{"formula": "PtS6SnTi", "sg": "R3", "xc": "rVV10", "volume [Å³/atom]": 21}